Computed values

Task: estimate the SCAN0 result for tetragonal MgBeGe2P4 [#82] (+1% isotropic strain within the (110) plane).
Answer: computed VBM–CBM gap 2.68 eV

Task: estimate the PBEsol+SOC result for NaIrTe2 [P63/mmc] (-0.75% biaxial strain in the (0001) plane) (remark: doubtful: the gap is so narrow that the bands may be crossed or inverted).
Answer: computed VBM–CBM gap 0.06 eV

Task: estimate the LDA result for BaBeGeO4 [Cm] (on the lattice of BaBeSiO4).
Answer: computed VBM–CBM gap 4.16 eV

Q: What does rev-vdW-DF2 give for trigonal In5AlN3As3 [#156]?
A: The computed VBM–CBM gap is 0.00 eV.

Q: What does DD-RSH-CAM give for monoclinic Tl2PbI3Cl [#8]?
A: The computed VBM–CBM gap is 3.45 eV.

Q: What does r2SCAN+D3(BJ) give for trigonal rubidium tellurite (Rb2TeO3) [#150] (fixed Cs2TeO3 cell)?
A: The computed VBM–CBM gap is 3.92 eV.

Q: What does AM05 give for Mg2SiO4 [P-3m1] (+1% biaxial strain in the (0001) plane)?
A: The computed VBM–CBM gap is 4.81 eV.
When unstrained Mg2SiO4 (forsterite, Pnma) is measured, the band gap is 7.8 eV.

Q: What does r2SCANh give for tetragonal Sr2MgBN3 [#123]?
A: The computed VBM–CBM gap is 1.53 eV.

Q: What does HSE06 give for hexagonal Sr2NiCuSb2 [#187] (+2.4% isotropic strain within the (0001) plane)?
A: The computed VBM–CBM gap is 0.00 eV.

Task: estimate the MS2 result for tetragonal NbNiSi [#139] (fixed ZrNiSi cell).
Answer: computed VBM–CBM gap 0.00 eV

Q: What does BEEF-vdW give for orthorhombic Ca3MgO4 [#65] (+0.8% uniaxial strain parallel to [001])?
A: The computed VBM–CBM gap is 4.07 eV.

Q: What does TASK give for AlIn3N2PAs [P1] (-2% uniaxial strain along [001])?
A: The computed VBM–CBM gap is 1.14 eV.

Q: What does HSE06 give for monoclinic YSc3Al4Pb4 [#8]?
A: The computed VBM–CBM gap is 0.00 eV.

Q: What does r2SCAN0 give for CsNO3 [R32]?
A: The computed VBM–CBM gap is 6.25 eV.

Task: estimate the vdW-DF-cx result for orthorhombic In2Te [#63] ((100) in-plane biaxial strain of +2%, no out-of-plane cell relaxation).
Answer: computed VBM–CBM gap 0.00 eV

Q: What does LDA give for In4PAsBi2 [P-42m] (on the lattice of In4PAsSb2)?
A: The computed VBM–CBM gap is 0.00 eV.